Relaxed structures from a DFT study of As substituting for Si at the Σ3 (112)[1-10] symmetric tilt grain boundary in diamond-cubic Si

They can include metastable forms and reference structures, such as a clean host or a free molecule. Learned potentials proposed many of the starting structures, and made any amorphous part.

A periodic cell (AsSi223, charge +1), relaxed in r2SCAN:
224
Lattice="11.549 9.4297 0 -3.8497 9.4297 0 0 0 31.8957" pbc="T T T"
Si -2.779 10.249 0.085
Si 0.859 10.246 0.083
Si 4.92 10.249 0.085
Si 8.559 10.246 0.083
Si 2.887 11.464 0.443
Si 10.587 11.464 0.443
Si -0.959 11.701 0.495
Si 6.741 11.701 0.495
Si 0.895 6.319 1.679
Si 4.88 6.321 1.675
Si -2.186 8.615 1.719
Si 0.268 8.616 1.728
Si 5.513 8.615 1.718
Si 7.967 8.616 1.728
Si 4.744 15.749 1.679
Si 8.73 15.75 1.675
Si -0.965 2.994 2.67
Si 2.89 3.181 2.691
Si 2.889 5.579 2.734
Si 2.884 12.424 2.669
Si 6.74 12.611 2.691
Si 6.739 15.009 2.733
Si -0.964 5.374 2.775
Si 2.885 14.803 2.774
Si 0.989 2.336 3.809
Si 0.935 11.764 3.822
Si 4.838 11.765 3.808
Si 8.634 11.764 3.823
Si -2.809 9.411 3.861
Si 0.878 9.409 3.884
Si 4.889 9.411 3.861
Si 8.578 9.409 3.884
Si 2.894 8.637 4.901
Si 6.744 18.066 4.901
Si -0.967 6.224 4.991
Si 6.731 6.224 4.988
Si 2.889 6.281 4.976
Si 6.74 15.71 4.975
Si -0.978 8.594 5.079
Si 6.721 8.594 5.077
Si 0.966 3.121 6.02
Si 0.956 12.546 6.039
Si 8.656 12.545 6.039
Si 4.815 12.551 6.018
Si 0.971 5.473 6.087
Si 4.801 5.47 6.099
Si 4.82 14.902 6.084
Si 8.65 14.899 6.1
Si -0.954 2.341 7.124
Si -0.973 11.755 7.134
Si 2.896 11.771 7.123
Si 6.725 11.755 7.133
Si 2.906 9.411 7.166
Si 10.607 9.411 7.166
Si -0.984 9.396 7.28
Si 6.716 9.396 7.279
Si 4.804 6.25 8.328
Si 0.968 6.26 8.309
Si 0.985 8.61 8.289
Si 8.684 8.61 8.288
Si 4.819 15.691 8.304
Si 8.655 15.678 8.328
Si -2.911 8.597 8.389
Si 4.788 8.599 8.387
Si -0.948 3.129 9.331
Si 2.869 3.125 9.339
Si 2.901 12.56 9.331
Si 6.723 12.555 9.337
Si -0.954 5.496 9.441
Si 2.897 14.927 9.434
Si 6.726 14.919 9.45
Si 2.878 5.491 9.453
Si 0.958 2.271 10.408
Si 0.965 11.738 10.354
Si 4.807 11.702 10.405
Si 8.664 11.742 10.358
Si 0.975 9.397 10.498
Si 8.68 9.4 10.495
Si -2.898 9.369 10.652
Si 4.803 9.37 10.652
Si -0.932 6.298 11.683
Si 2.846 6.302 11.696
Si 6.77 6.308 11.675
Si 6.814 8.67 11.749
Si 6.712 15.731 11.69
Si -0.889 8.661 11.751
Si 2.817 8.67 11.775
Si 10.516 8.664 11.777
Si 0.939 12.629 12.483
Si 8.666 12.626 12.485
Si 0.954 3.006 12.591
Si 4.832 12.441 12.591
Si 0.956 5.365 12.733
Si 4.817 5.517 12.693
Si 4.808 14.799 12.714
Si 8.664 14.944 12.711
Si 2.951 2.426 13.716
Si 2.808 11.845 13.657
Si 6.824 11.858 13.717
Si 10.507 11.861 13.72
Si -0.282 9.568 13.916
Si 2.181 9.563 13.934
Si 7.429 9.569 13.911
Si 9.892 9.572 13.923
Si 4.751 5.462 15.043
Si 0.953 5.287 15.068
Si 4.866 14.75 15.052
Si 8.662 14.871 15.059
Si -1.014 4.029 15.475
Si 2.913 4.015 15.479
Si 6.795 13.446 15.479
As 2.842 13.473 15.473
Si -0.866 8.615 16.03
Si 2.776 8.599 16.032
Si 6.839 8.624 16.025
Si 10.477 8.611 16.029
Si 0.949 7.157 16.448
Si -2.893 7.393 16.396
Si 4.821 7.402 16.407
Si 8.648 7.169 16.462
Si -1.034 3.106 17.625
Si 2.945 3.105 17.635
Si 6.81 12.536 17.634
Si -0.277 10.239 17.68
Si 2.176 10.23 17.664
Si 7.431 10.239 17.685
Si 9.883 10.24 17.672
Si 2.817 12.524 17.679
Si 0.954 6.249 18.644
Si 4.814 6.443 18.631
Si 8.663 15.866 18.622
Si 0.953 3.851 18.691
Si 4.796 4.064 18.73
Si 4.826 13.291 18.69
Si 8.666 13.486 18.732
Si 4.807 15.686 18.653
Si -0.939 7.095 19.779
Si 2.854 7.098 19.762
Si 6.762 7.098 19.786
Si -0.882 9.451 19.839
Si 2.809 9.456 19.818
Si 6.819 9.453 19.841
Si 10.507 9.451 19.816
Si 6.714 16.526 19.768
Si 0.952 0.795 20.859
Si 0.956 3.151 20.932
Si 4.804 10.224 20.86
Si 0.968 12.634 20.947
Si 4.804 12.58 20.934
Si 8.665 12.636 20.945
Si 0.974 10.265 21.035
Si 8.677 10.266 21.037
Si 2.876 3.961 22.038
Si -0.96 6.316 21.996
Si 2.882 6.314 21.974
Si 6.74 6.317 22.001
Si 6.727 13.389 22.041
Si 6.731 15.74 21.977
Si -0.954 3.962 22.057
Si 2.895 13.393 22.058
Si 0.97 7.107 23.089
Si 4.8 7.091 23.083
Si 8.672 7.107 23.092
Si -2.909 9.45 23.124
Si 4.79 9.451 23.126
Si 8.651 16.52 23.083
Si 0.981 9.466 23.237
Si 8.681 9.466 23.238
Si -0.987 10.253 24.245
Si 6.713 10.252 24.247
Si -0.958 3.184 24.285
Si 2.881 3.173 24.261
Si 2.908 10.264 24.348
Si 10.608 10.264 24.347
Si 2.892 12.613 24.286
Si 6.727 12.601 24.263
Si 0.976 6.308 25.293
Si 4.794 6.303 25.29
Si 4.826 15.737 25.294
Si 8.644 15.732 25.29
Si 0.971 3.943 25.405
Si 4.8 3.936 25.396
Si 4.82 13.373 25.407
Si 8.649 13.366 25.395
Si -0.967 7.12 26.313
Si 6.732 7.12 26.314
Si 2.887 7.16 26.364
Si 6.737 16.59 26.364
Si -0.981 9.462 26.454
Si 6.718 9.461 26.455
Si 2.895 9.492 26.611
Si 10.595 9.492 26.611
Si 0.994 3.134 27.645
Si 0.928 12.563 27.639
Si 4.843 12.564 27.647
Si 8.628 12.563 27.639
Si -2.818 10.2 27.731
Si 0.884 10.199 27.706
Si 4.881 10.2 27.731
Si 8.584 10.199 27.706
Si -0.964 6.235 28.442
Si 6.735 6.235 28.442
Si 2.887 6.425 28.548
Si 6.737 15.855 28.548
Si -0.965 3.916 28.66
Si 2.887 4.066 28.683
Si 2.885 13.346 28.661
Si 6.737 13.495 28.683
Si -2.81 6.999 29.668
Si 0.884 6.998 29.667
Si 4.889 6.999 29.669
Si 4.734 16.428 29.667
Si -2.193 9.287 29.876
Si 0.271 9.287 29.867
Si 5.506 9.287 29.876
Si 7.971 9.287 29.867
Si -0.962 3.995 31.011
Si 2.888 4.149 31.02
Si 2.887 13.425 31.011
Si 6.738 13.579 31.02
Si 0.916 5.396 31.421
Si 4.858 5.396 31.42
Si 4.766 14.826 31.421
Si 8.709 14.825 31.42

A periodic cell (AsSi223, charge +1), relaxed in r2SCAN:
224
Lattice="11.549 9.4297 0 -3.8497 9.4297 0 0 0 31.8957" pbc="T T T"
Si -2.779 10.249 0.085
Si 0.859 10.246 0.083
Si 4.92 10.249 0.085
Si 8.558 10.246 0.083
Si 2.888 11.464 0.442
Si 10.587 11.464 0.442
Si -0.959 11.7 0.494
Si 6.741 11.701 0.494
Si 0.895 6.319 1.679
Si 4.88 6.32 1.675
Si -2.187 8.614 1.718
Si 0.267 8.616 1.727
Si 5.513 8.614 1.718
Si 7.967 8.616 1.727
Si 4.745 15.749 1.679
Si 8.729 15.75 1.675
Si -0.965 2.994 2.668
Si 2.89 3.181 2.69
Si 2.889 5.579 2.733
Si 2.885 12.423 2.668
Si 6.74 12.61 2.691
Si 6.739 15.009 2.734
Si -0.965 5.373 2.773
Si 2.885 14.803 2.773
Si 0.989 2.335 3.808
Si 0.935 11.764 3.821
Si 4.838 11.765 3.808
Si 8.636 11.764 3.823
Si -2.81 9.41 3.861
Si 0.878 9.409 3.883
Si 4.89 9.41 3.861
Si 8.578 9.409 3.884
Si 2.895 8.636 4.9
Si 6.745 18.066 4.902
Si -0.968 6.224 4.988
Si 6.732 6.223 4.987
Si 2.89 6.28 4.975
Si 6.739 15.71 4.977
Si -0.978 8.593 5.077
Si 6.721 8.593 5.077
Si 0.965 3.121 6.018
Si 0.957 12.545 6.037
Si 8.657 12.545 6.039
Si 4.816 12.55 6.019
Si 0.97 5.473 6.084
Si 4.802 5.469 6.097
Si 4.82 14.902 6.086
Si 8.652 14.899 6.1
Si -0.952 2.342 7.126
Si -0.973 11.754 7.13
Si 2.896 11.771 7.124
Si 6.726 11.754 7.131
Si 2.907 9.411 7.165
Si 10.605 9.411 7.167
Si -0.984 9.395 7.278
Si 6.717 9.395 7.278
Si 4.807 6.249 8.325
Si 0.967 6.261 8.305
Si 0.985 8.61 8.287
Si 8.684 8.609 8.289
Si 4.818 15.689 8.307
Si 8.654 15.678 8.329
Si -2.911 8.598 8.388
Si 4.789 8.597 8.387
Si -0.949 3.13 9.335
Si 2.871 3.125 9.334
Si 2.905 12.559 9.332
Si 6.723 12.553 9.334
Si -0.952 5.499 9.441
Si 2.877 5.489 9.444
Si 2.896 14.925 9.44
Si 6.726 14.917 9.45
Si 0.962 2.27 10.405
Si 0.963 11.739 10.352
Si 4.812 11.701 10.406
Si 8.663 11.74 10.359
Si 0.979 9.398 10.496
Si 8.678 9.397 10.497
Si 4.805 9.37 10.65
Si -2.902 9.368 10.653
Si -0.941 6.304 11.687
Si 2.853 6.306 11.681
Si 6.777 6.301 11.683
Si -0.889 8.671 11.748
Si 6.703 15.727 11.689
Si 2.819 8.668 11.772
Si 6.812 8.665 11.751
Si 10.513 8.66 11.777
Si 0.983 12.63 12.482
Si 8.657 12.624 12.485
Si 0.936 3.01 12.591
Si 4.818 12.436 12.589
Si 0.962 5.368 12.714
Si 4.809 5.517 12.692
Si 4.813 14.794 12.732
Si 8.658 14.943 12.711
Si 2.962 2.418 13.653
Si 2.82 11.858 13.716
Si 6.814 11.861 13.718
Si 10.494 11.853 13.72
Si -0.265 9.563 13.924
Si 2.197 9.574 13.92
Si 7.423 9.571 13.913
Si 9.887 9.564 13.924
Si 4.87 5.465 15.042
Si 0.902 5.318 15.051
Si 4.816 14.717 15.067
Si 8.656 14.868 15.059
Si -1.026 4.015 15.477
As 2.93 4.044 15.473
Si 2.857 13.447 15.476
Si 6.782 13.457 15.476
Si -0.868 8.604 16.028
Si 2.782 8.62 16.028
Si 6.844 8.613 16.027
Si 10.474 8.611 16.031
Si 8.657 7.156 16.448
Si -2.898 7.39 16.396
Si 4.808 7.404 16.407
Si 0.968 7.169 16.46
Si -1.043 3.101 17.63
Si 2.825 12.537 17.631
Si 6.801 12.538 17.63
Si 2.953 3.094 17.682
Si -0.257 10.227 17.671
Si 2.194 10.243 17.674
Si 7.424 10.24 17.681
Si 9.879 10.236 17.671
Si 4.812 6.443 18.63
Si 4.807 15.68 18.644
Si 8.659 15.865 18.622
Si 0.939 3.858 18.687
Si 4.827 4.064 18.73
Si 0.958 6.255 18.651
Si 4.814 13.282 18.692
Si 8.656 13.485 18.731
Si -0.944 7.099 19.775
Si 2.859 7.096 19.771
Si 6.766 7.097 19.78
Si 10.504 9.449 19.815
Si -0.883 9.457 19.839
Si 2.81 9.451 19.819
Si 6.817 9.452 19.839
Si 6.707 16.524 19.766
Si 0.948 0.794 20.856
Si 0.96 3.15 20.932
Si 4.804 10.224 20.861
Si 0.962 12.634 20.947
Si 4.808 12.58 20.933
Si 8.663 12.635 20.944
Si 0.976 10.265 21.035
Si 8.674 10.266 21.035
Si 2.876 3.96 22.043
Si -0.96 6.32 21.994
Si 2.882 6.311 21.98
Si 6.739 6.316 21.996
Si 6.726 13.388 22.043
Si 6.731 15.739 21.976
Si -0.955 3.964 22.051
Si 2.896 13.392 22.054
Si 0.97 7.107 23.09
Si 4.802 7.09 23.084
Si 8.67 7.106 23.089
Si -2.91 9.451 23.124
Si 4.79 9.45 23.126
Si 8.649 16.52 23.081
Si 0.98 9.466 23.238
Si 8.68 9.466 23.236
Si -0.988 10.252 24.246
Si 6.712 10.252 24.247
Si -0.957 3.185 24.281
Si 2.879 3.171 24.264
Si 2.908 10.264 24.347
Si 10.607 10.265 24.345
Si 2.89 12.613 24.283
Si 6.729 12.601 24.264
Si 0.975 6.308 25.293
Si 4.795 6.302 25.29
Si 4.825 15.737 25.293
Si 8.645 15.733 25.288
Si 0.97 3.943 25.406
Si 4.8 3.936 25.396
Si 4.819 13.373 25.405
Si 8.651 13.366 25.394
Si -0.967 7.12 26.314
Si 6.733 7.12 26.314
Si 2.887 7.16 26.363
Si 6.737 16.59 26.362
Si -0.981 9.461 26.455
Si 6.718 9.461 26.455
Si 2.895 9.491 26.61
Si 10.595 9.492 26.609
Si 0.993 3.134 27.646
Si 0.928 12.562 27.639
Si 4.842 12.563 27.645
Si 8.629 12.563 27.638
Si -2.819 10.2 27.73
Si 0.884 10.198 27.706
Si 4.881 10.2 27.731
Si 8.584 10.199 27.705
Si -0.964 6.234 28.442
Si 6.735 6.234 28.442
Si 2.887 6.425 28.548
Si 6.737 15.855 28.547
Si -0.965 3.916 28.661
Si 2.887 4.066 28.683
Si 2.885 13.345 28.661
Si 6.737 13.495 28.681
Si -2.811 6.999 29.668
Si 0.884 6.998 29.666
Si 4.889 6.999 29.668
Si 4.734 16.428 29.666
Si -2.193 9.286 29.875
Si 0.271 9.287 29.867
Si 5.506 9.287 29.876
Si 7.971 9.287 29.866
Si -0.963 3.995 31.011
Si 2.888 4.148 31.02
Si 2.887 13.425 31.011
Si 6.738 13.578 31.019
Si 0.916 5.396 31.421
Si 4.858 5.396 31.42
Si 4.766 14.826 31.421
Si 8.708 14.825 31.42

A periodic cell (AsSi223, charge +1), relaxed in r2SCAN:
224
Lattice="11.549 9.4297 0 -3.8497 9.4297 0 0 0 31.8957" pbc="T T T"
Si -2.779 10.248 0.085
Si 0.859 10.245 0.082
Si 4.92 10.248 0.084
Si 8.559 10.245 0.082
Si 2.887 11.463 0.442
Si 10.587 11.463 0.442
Si -0.958 11.7 0.494
Si 6.741 11.7 0.494
Si 0.895 6.318 1.68
Si 4.88 6.32 1.675
Si -2.187 8.614 1.718
Si 0.268 8.615 1.727
Si 5.513 8.614 1.718
Si 7.967 8.615 1.727
Si 4.744 15.748 1.679
Si 8.729 15.749 1.675
Si -0.966 2.993 2.668
Si 2.89 3.18 2.69
Si 2.89 5.578 2.734
Si 2.884 12.423 2.668
Si 6.74 12.61 2.689
Si 6.739 15.008 2.733
Si -0.966 5.373 2.774
Si 2.885 14.802 2.773
Si 0.989 2.335 3.807
Si 0.936 11.763 3.822
Si 4.838 11.764 3.807
Si 8.634 11.764 3.821
Si -2.81 9.41 3.86
Si 0.878 9.408 3.884
Si 4.889 9.41 3.86
Si 8.577 9.408 3.883
Si 2.895 8.636 4.901
Si 6.744 18.065 4.9
Si -0.969 6.223 4.989
Si 6.731 6.223 4.988
Si 2.89 6.279 4.977
Si 6.739 15.709 4.975
Si -0.979 8.593 5.078
Si 6.721 8.593 5.077
Si 0.966 3.12 6.017
Si 0.957 12.544 6.039
Si 8.656 12.544 6.038
Si 4.815 12.55 6.017
Si 0.97 5.472 6.084
Si 4.803 5.468 6.101
Si 4.82 14.901 6.084
Si 8.649 14.898 6.1
Si -0.953 2.341 7.123
Si -0.974 11.754 7.131
Si 2.897 11.77 7.123
Si 6.725 11.754 7.13
Si 2.906 9.41 7.166
Si 10.607 9.41 7.165
Si -0.984 9.394 7.279
Si 6.715 9.395 7.278
Si 4.804 6.248 8.331
Si 0.968 6.26 8.304
Si 0.984 8.609 8.288
Si 8.684 8.61 8.286
Si 4.818 15.691 8.305
Si 8.655 15.678 8.33
Si -2.911 8.597 8.388
Si 4.788 8.597 8.387
Si -0.945 3.129 9.33
Si 2.87 3.123 9.334
Si 2.899 12.557 9.332
Si 6.723 12.553 9.335
Si -0.952 5.495 9.439
Si 2.875 5.488 9.45
Si 2.9 14.924 9.44
Si 6.723 14.916 9.449
Si 0.96 2.272 10.407
Si 0.962 11.739 10.355
Si 4.809 11.697 10.399
Si 8.666 11.742 10.354
Si 0.977 9.398 10.496
Si 8.679 9.4 10.493
Si -2.895 9.37 10.651
Si 4.798 9.366 10.653
Si -0.925 6.301 11.68
Si 2.848 6.299 11.688
Si 6.752 6.31 11.686
Si 6.813 8.673 11.749
Si 6.719 15.739 11.692
Si -0.887 8.664 11.752
Si 2.813 8.662 11.776
Si 10.516 8.672 11.775
Si 0.953 12.625 12.482
Si 8.67 12.626 12.481
Si 0.962 3.006 12.591
Si 4.807 12.415 12.593
Si 0.959 5.365 12.732
Si 4.802 5.513 12.706
Si 4.81 14.769 12.668
Si 8.671 14.944 12.705
Si 2.96 2.431 13.716
Si 2.799 11.855 13.706
Si 6.819 11.862 13.703
Si 10.511 11.866 13.717
Si -0.276 9.572 13.914
Si 2.188 9.565 13.926
Si 7.428 9.572 13.913
Si 9.892 9.58 13.92
Si 0.96 5.287 15.068
Si 4.797 5.454 15.054
As 4.808 14.719 15.07
Si 8.672 14.887 15.053
Si -1.011 4.03 15.474
Si 2.93 4.026 15.476
Si 2.786 13.435 15.477
Si 6.832 13.438 15.477
Si -0.856 8.621 16.03
Si 2.772 8.614 16.033
Si 6.818 8.621 16.02
Si 10.493 8.621 16.022
Si 0.955 7.158 16.448
Si -2.881 7.4 16.401
Si 4.8 7.397 16.401
Si 8.656 7.208 16.489
Si -1.031 3.106 17.624
Si 2.951 3.11 17.631
Si 2.817 12.538 17.64
Si 6.8 12.537 17.64
Si -0.272 10.244 17.682
Si 2.182 10.241 17.671
Si 7.43 10.233 17.68
Si 9.885 10.238 17.673
Si 0.956 6.249 18.643
Si 4.809 6.437 18.626
Si 8.665 15.864 18.623
Si 0.958 3.85 18.689
Si 4.806 4.058 18.731
Si 4.807 13.281 18.69
Si 8.667 13.482 18.73
Si 4.808 15.676 18.662
Si -0.936 7.095 19.779
Si 2.854 7.095 19.765
Si 6.754 7.098 19.781
Si 10.509 9.45 19.818
Si -0.882 9.451 19.838
Si 2.805 9.451 19.816
Si 6.817 9.453 19.841
Si 6.716 16.525 19.768
Si 0.955 0.794 20.859
Si 0.957 3.151 20.931
Si 4.8 10.223 20.858
Si 0.964 12.635 20.945
Si 4.807 12.579 20.935
Si 8.665 12.634 20.946
Si 0.974 10.265 21.035
Si 8.676 10.265 21.035
Si 2.875 3.959 22.041
Si -0.96 6.315 21.995
Si 2.881 6.31 21.975
Si 6.74 6.316 21.998
Si 6.727 13.387 22.042
Si 6.731 15.738 21.978
Si -0.954 3.961 22.055
Si 2.893 13.391 22.055
Si 0.97 7.106 23.089
Si 4.799 7.09 23.081
Si 8.67 7.106 23.09
Si -2.91 9.45 23.124
Si 4.79 9.45 23.125
Si 8.651 16.519 23.082
Si 0.98 9.465 23.236
Si 8.68 9.465 23.237
Si -0.987 10.251 24.246
Si 6.712 10.251 24.247
Si -0.959 3.182 24.284
Si 2.879 3.171 24.262
Si 2.907 10.263 24.346
Si 10.608 10.263 24.346
Si 2.892 12.612 24.284
Si 6.728 12.6 24.264
Si 0.975 6.307 25.292
Si 4.795 6.302 25.289
Si 4.825 15.736 25.294
Si 8.644 15.731 25.289
Si 0.97 3.942 25.405
Si 4.8 3.935 25.395
Si 4.82 13.372 25.406
Si 8.65 13.364 25.396
Si -0.967 7.119 26.314
Si 6.732 7.118 26.314
Si 2.887 7.159 26.362
Si 6.737 16.589 26.363
Si -0.981 9.46 26.454
Si 6.718 9.46 26.455
Si 2.895 9.49 26.61
Si 10.594 9.49 26.61
Si 0.993 3.133 27.645
Si 0.928 12.562 27.638
Si 4.843 12.562 27.646
Si 8.628 12.561 27.639
Si -2.819 10.199 27.73
Si 0.884 10.198 27.705
Si 4.881 10.199 27.73
Si 8.584 10.198 27.705
Si -0.964 6.234 28.442
Si 6.735 6.233 28.442
Si 2.887 6.424 28.547
Si 6.737 15.854 28.547
Si -0.965 3.915 28.661
Si 2.887 4.065 28.682
Si 2.885 13.344 28.661
Si 6.737 13.494 28.683
Si -2.81 6.998 29.668
Si 0.884 6.997 29.666
Si 4.889 6.998 29.668
Si 4.734 16.427 29.666
Si -2.193 9.286 29.875
Si 0.271 9.286 29.866
Si 5.506 9.285 29.875
Si 7.97 9.286 29.866
Si -0.963 3.994 31.011
Si 2.888 4.148 31.019
Si 2.887 13.424 31.011
Si 6.737 13.577 31.02
Si 0.916 5.395 31.421
Si 4.858 5.395 31.42
Si 4.766 14.825 31.421
Si 8.708 14.824 31.42

A periodic cell (AsSi223, charge +1), relaxed in r2SCAN:
224
Lattice="11.549 9.4297 0 -3.8497 9.4297 0 0 0 31.8957" pbc="T T T"
Si -2.779 10.248 0.082
Si 0.859 10.244 0.08
Si 4.92 10.248 0.081
Si 8.559 10.245 0.079
Si 2.887 11.463 0.439
Si 10.587 11.463 0.439
Si -0.958 11.7 0.491
Si 6.741 11.699 0.49
Si 0.895 6.318 1.678
Si 4.88 6.319 1.671
Si -2.186 8.614 1.715
Si 0.268 8.615 1.726
Si 5.512 8.614 1.715
Si 7.967 8.615 1.724
Si 4.744 15.748 1.676
Si 8.73 15.749 1.671
Si -0.965 2.992 2.665
Si 2.89 3.18 2.687
Si 2.89 5.578 2.732
Si 2.884 12.422 2.665
Si 6.74 12.609 2.686
Si 6.739 15.008 2.729
Si -0.965 5.372 2.771
Si 2.885 14.802 2.769
Si 0.989 2.334 3.805
Si 0.936 11.764 3.82
Si 4.838 11.764 3.803
Si 8.635 11.763 3.818
Si -2.809 9.409 3.858
Si 0.878 9.408 3.883
Si 4.889 9.409 3.857
Si 8.578 9.408 3.88
Si 2.895 8.635 4.899
Si 6.745 18.065 4.897
Si -0.967 6.222 4.987
Si 6.73 6.223 4.984
Si 2.89 6.279 4.975
Si 6.741 15.709 4.971
Si -0.979 8.592 5.076
Si 6.721 8.592 5.074
Si 0.966 3.119 6.014
Si 0.956 12.544 6.037
Si 4.815 12.549 6.013
Si 8.658 12.543 6.034
Si 0.971 5.47 6.083
Si 4.803 5.469 6.099
Si 4.82 14.9 6.076
Si 8.65 14.897 6.096
Si -0.952 2.341 7.121
Si -0.975 11.752 7.13
Si 2.897 11.768 7.119
Si 6.726 11.753 7.124
Si 2.905 9.408 7.165
Si 10.609 9.41 7.162
Si -0.983 9.393 7.277
Si 6.715 9.394 7.275
Si 0.968 6.258 8.303
Si 4.799 6.25 8.33
Si 0.984 8.607 8.289
Si 8.685 8.612 8.283
Si 4.818 15.693 8.295
Si 8.661 15.679 8.325
Si -2.911 8.597 8.388
Si 4.789 8.601 8.39
Si -0.943 3.127 9.328
Si 2.868 3.118 9.334
Si 2.894 12.549 9.329
Si 6.729 12.547 9.33
Si -0.951 5.494 9.441
Si 2.902 14.915 9.423
Si 6.722 14.91 9.431
Si 2.873 5.484 9.451
Si 0.957 2.268 10.412
Si 0.959 11.736 10.357
Si 4.812 11.705 10.396
Si 8.669 11.743 10.355
Si 0.977 9.394 10.498
Si 8.679 9.401 10.49
Si -2.893 9.363 10.653
Si 4.797 9.365 10.661
Si -0.927 6.301 11.68
Si 2.851 6.298 11.687
Si 6.718 6.319 11.654
Si 6.753 15.75 11.659
Si -0.886 8.664 11.758
Si 2.812 8.661 11.782
Si 6.823 8.681 11.76
Si 10.508 8.681 11.786
Si 0.954 12.62 12.483
Si 8.669 12.623 12.482
Si 0.963 3.006 12.594
Si 4.808 12.373 12.603
Si 0.96 5.365 12.737
Si 4.799 5.505 12.724
As 4.81 14.795 12.737
Si 8.675 14.938 12.723
Si 2.961 2.433 13.721
Si 2.789 11.86 13.726
Si 6.83 11.868 13.722
Si 10.511 11.869 13.721
Si -0.275 9.574 13.921
Si 2.191 9.564 13.931
Si 7.426 9.573 13.928
Si 9.891 9.583 13.936
Si 0.96 5.287 15.073
Si 4.802 5.442 15.071
Si 4.808 14.682 15.14
Si 8.667 14.876 15.07
Si -1.008 4.036 15.477
Si 2.927 4.032 15.478
Si 2.818 13.455 15.48
Si 6.802 13.458 15.481
Si -0.858 8.62 16.035
Si 2.775 8.613 16.039
Si 6.827 8.621 16.036
Si 10.485 8.621 16.036
Si 0.955 7.16 16.449
Si 8.656 7.181 16.44
Si -2.885 7.403 16.399
Si 4.805 7.399 16.401
Si -1.031 3.112 17.628
Si 2.951 3.112 17.632
Si 2.817 12.536 17.635
Si 6.801 12.538 17.639
Si -0.271 10.246 17.683
Si 2.181 10.243 17.674
Si 7.432 10.243 17.683
Si 9.885 10.248 17.674
Si 0.957 6.251 18.644
Si 4.811 6.437 18.625
Si 4.807 15.678 18.637
Si 8.664 15.868 18.623
Si 0.959 3.853 18.689
Si 4.81 4.058 18.728
Si 4.807 13.28 18.689
Si 8.664 13.488 18.728
Si -0.937 7.098 19.778
Si 2.857 7.096 19.764
Si 6.761 7.097 19.773
Si -0.882 9.453 19.838
Si 2.807 9.451 19.817
Si 6.818 9.453 19.839
Si 10.508 9.451 19.816
Si 6.709 16.526 19.759
Si 0.953 0.795 20.858
Si 0.957 3.152 20.93
Si 4.802 10.224 20.857
Si 0.965 12.636 20.943
Si 4.807 12.581 20.933
Si 8.665 12.637 20.943
Si 0.975 10.267 21.034
Si 8.675 10.267 21.033
Si 2.877 3.959 22.04
Si -0.96 6.316 21.993
Si 2.881 6.31 21.974
Si 6.742 6.316 21.991
Si 6.727 13.389 22.04
Si 6.73 15.74 21.971
Si -0.954 3.962 22.053
Si 2.895 13.392 22.054
Si 0.971 7.107 23.087
Si 4.802 7.09 23.077
Si 8.671 7.107 23.086
Si -2.909 9.45 23.122
Si 4.79 9.45 23.122
Si 8.65 16.52 23.078
Si 0.981 9.466 23.235
Si 8.681 9.466 23.235
Si -0.987 10.252 24.244
Si 6.712 10.252 24.244
Si -0.958 3.183 24.282
Si 2.879 3.171 24.261
Si 2.908 10.264 24.344
Si 10.608 10.264 24.344
Si 2.892 12.613 24.282
Si 6.729 12.601 24.261
Si 0.976 6.307 25.29
Si 4.796 6.302 25.285
Si 4.825 15.737 25.289
Si 8.644 15.732 25.285
Si 0.971 3.942 25.403
Si 4.8 3.935 25.393
Si 4.82 13.372 25.403
Si 8.65 13.365 25.394
Si -0.967 7.119 26.31
Si 6.733 7.119 26.311
Si 2.888 7.16 26.359
Si 6.737 16.589 26.36
Si -0.981 9.461 26.452
Si 6.719 9.461 26.452
Si 2.896 9.491 26.607
Si 10.595 9.491 26.607
Si 0.993 3.133 27.643
Si 0.929 12.562 27.636
Si 4.843 12.563 27.643
Si 8.628 12.562 27.637
Si -2.818 10.2 27.728
Si 0.885 10.198 27.703
Si 4.881 10.2 27.727
Si 8.584 10.198 27.703
Si -0.964 6.234 28.439
Si 6.735 6.234 28.439
Si 2.888 6.424 28.544
Si 6.737 15.854 28.544
Si -0.964 3.915 28.658
Si 2.887 4.065 28.68
Si 2.885 13.345 28.658
Si 6.737 13.495 28.68
Si -2.81 6.998 29.665
Si 0.885 6.997 29.663
Si 4.889 6.998 29.665
Si 4.734 16.427 29.663
Si -2.193 9.285 29.872
Si 0.271 9.286 29.863
Si 5.507 9.285 29.872
Si 7.971 9.286 29.863
Si -0.962 3.994 31.008
Si 2.888 4.148 31.017
Si 2.887 13.424 31.008
Si 6.738 13.578 31.016
Si 0.917 5.396 31.419
Si 4.859 5.395 31.417
Si 4.766 14.825 31.418
Si 8.709 14.824 31.417
